Simulation summary

Compound & Symmetry & System & Theory & Remark & Result & experimental value \\
\hline
AlB2-type zirconium diboride & P6/mmm, No. 191 & W incorporated on the Zr sublattice, substitution level 1/8 & DFT (r2SCAN) & - & electronic density of states near the Fermi level (within about 0.4 eV) 0.168 states/eV per atom & - \\
Ni2SeS3 & - & Te substituting for Se in a sheet, 1 in 6 & hybrid DFT (HSE06) & doubtful & E_vac − E_VBM 5.67 eV & - \\
BaNiAuP & P4/nmm & (100) surface, 3.9 Å film & DFT (r2SCAN) & - & E_vac − E_VBM 4.56 eV & - \\
Pb2HfSnO6 & R3 & neutral Pb vacancy (site 1 of 2), 30-atom cell & hybrid DFT (HSE06) & - & average outward movement of the atoms coordinating the defect site 0.087 Å; largest host-atom relaxation distance 0.571 Å & - \\
TiRuNiAl & F-43m, No. 216 & - & rev-vdW-DF2 & - & electronic density of states near the Fermi level (within about 0.4 eV) 0.699 states/eV per atom & - \\
Y2ZrIr3 & P63/mmc & (10-10) surface, 9.8 Å film & DFT (LDA) & doubtful: it includes the strain energy of another functional's geometry & surface formation energy 2.29 J/m² & - \\
Sr2CrN3 (001) surface & P-1, No. 2 & film thickness 6.0 Å & HISS & - & calculated electronic band gap 2.90 eV & - \\
Ba2PtInO6 & Fm-3m, No. 225 & neutral vacant O site, 30-atom host supercell & DFT (r2SCAN) & - & average outward movement of the atoms coordinating the defect site 0.060 Å; largest host-atom relaxation distance 0.244 Å & - \\
HfTaSi2C4 (11-20) surface & P3m1, No. 156 & film thickness 6.5 Å & DFT (PBEsol) & - & surface formation energy 1.85 J/m² & - \\
ordered In0.75Ga0.25N & Cm, No. 8 & neutral Ga self-interstitial, 32-atom simulation cell, with respect to the elemental phases & hybrid DFT (HSE06) & doubtful: it includes the strain energy of another functional's geometry & ΔEf 4.86 eV & - \\
HfCo2Al5 & I4/mmm & Mn substituting for Co, 1 in 8 & r²SCAN+rVV10 & - & electronic density of states near the Fermi level (within about 0.4 eV) 0.361 states/eV per atom; spin polarization near EF 1.39 %; total magnetic moment per cell 6.195 Bohr magnetons; largest local spin magnetic moment μ_spin 3.318 Bohr magnetons & - \\
Mg3PdAl3Ge2 (10-10) surface & P-62m, No. 189 & film thickness 11.7 Å & DFT (r2SCAN) & - & WF 3.87 eV & - \\
Pt3TeS5 & Cm, No. 8 & nanosheet, 1L & rVV10 & doubtful & E_vac − E_VBM 5.47 eV & - \\
Pb2SnS3 & Imm2 & (100) surface, 8.3 Å film & SCAN & - & calculated minimum direct energy gap 1.320 eV & - \\
Sr2ZnPAs & - & film with its surfaces parallel to the (100) planes, thickness ≈ 14 Å, indices referred to the ordered cell, Bi substituted for the outermost P & HSE12+SOC & - & calculated electronic band gap 0.00 eV & - \\
auricupride (AuCu3) & - & Mg incorporated on the Cu sublattice, 8.33% Mg doping & DFT (PBEsol) & - & electronic density of states near the Fermi level (within about 0.4 eV) 0.286 states/eV per atom & - \\
Ba2H3I (11-20) surface & P-3m1, No. 164 & film thickness 8.9 Å & DFT (PBEsol) & - & E_vac − E_VBM 3.79 eV & - \\
K2NbCl2Br4 (110) surface & C2/m, No. 12 & film thickness 11.7 Å & DFT (r2SCAN) & - & WF 4.33 eV & - \\
Pd5Sn2 & C2/c, No. 15 & Bi incorporated on the Sn sublattice, substitution level 1/8 & DFT (r2SCAN) & - & electronic density of states near the Fermi level (within about 0.4 eV) 0.381 states/eV per atom & - \\
CsCo2Se2 & I4/mmm, No. 139 & I incorporated on the Se sublattice, substitution level 1/10 & DFT (r2SCAN) & doubtful & substitution energy 0.57 eV & - \\
SrY2F8 & C2 & - & hybrid DFT (HSE06) & - & unit-cell edge length a 13.13 Å; lattice constant b 4.219 Å; unit cell dimension c 5.620 Å & - \\
MnNi4 & C2/m, No. 12 & - & DFT (r2SCAN) & - & total magnetic moment per atom 1.31 μB/atom & Ni0.8Mn0.2 (alloy): saturation moment per atom 0.43 μB (96 K, at elevated temperature, not extrapolated to 0 K, magnetization) \\
Pb2CdSTe2 & P-3m1 & (11-20) surface, 6.5 Å film & HSEsol & - & calculated minimum direct energy gap 1.222 eV & - \\
V3AsN & Cmcm & O substituting for N, 1 in 6 & DFT (LDA) & - & electronic density of states near the Fermi level (within about 0.4 eV) 0.938 states/eV per atom & - \\